DFT results

formula & space group & case & theory & (S²σ/τ)_max at T = 300 K [×10¹⁰ W/(m K² s)] & (S²σ/τ)_max at T = 600 K [×10¹⁰ W/(m K² s)] & (S²σ/τ)_max at T = 900 K [×10¹⁰ W/(m K² s)] \\
\hline
Hf2(CN2)N2 & P-3m1 & electrons in the conduction band & r²SCAN with spin–orbit coupling & 12 & 28 & 43 \\